Fe3RuPtNi (No. 99) | SevenNet-l3i5 (machine-learned potential) (remark: not the ground state) | wavenumber of the lowest-lying optical phonon at the Brillouin zone centre (negative if imaginary): 92.45 cm-1
GaSe, two-dimensional (2D) nanosheet, under an in-plane biaxial strain of +1.6% | MACE-MPA-0 (machine-learned potential) | wavenumber of the lowest-lying optical phonon at the Brillouin zone centre (negative if imaginary): 54.76 cm-1
ordered Zr0.5Ti0.5O2 (No. 119), +2% (001) biaxial strain, out-of-plane dimension fixed | DFT-LDA | wavenumber of the lowest-lying optical phonon at the Brillouin zone centre (negative if imaginary): -197.4 cm-1 | average ε∞: 5.667 | isotropically averaged refractive index n(λ → ∞): 2.381 | refractive index difference ne − no: -0.141; vs measured: Zr0.5Ti0.5O2 (Pbcn): refractive index 2.2 (film, at 500 nm)
NbWO5 (Pmmm) | PET-OMat-S (machine-learned potential) | wavenumber of the lowest-lying optical phonon at the Brillouin zone centre (negative if imaginary): -111.8 cm-1
CaPb3I8, two-dimensional (2D) nanosheet, under an in-plane biaxial strain of +0.75% | PET-MAD-S 1.6 (machine-learned potential) | wavenumber of the lowest-lying optical phonon at the Brillouin zone centre (negative if imaginary): 25.45 cm-1
Ge2SSe, sheet, +1% biaxial strain in its plane | GGA-PBEsol | wavenumber of the lowest-lying optical phonon at the Brillouin zone centre (negative if imaginary): 74.53 cm-1
ideal β-cristobalite SiO2, ε_[111] = -2.4%, uniaxial | non-SCC DFTB (tight binding) | wavenumber of the lowest-lying optical phonon at the Brillouin zone centre (negative if imaginary): -133.1 cm-1
PbZnS2 (P3m1) | MACE-MPA-0 (machine-learned potential) | wavenumber of the lowest-lying optical phonon at the Brillouin zone centre (negative if imaginary): 30.82 cm-1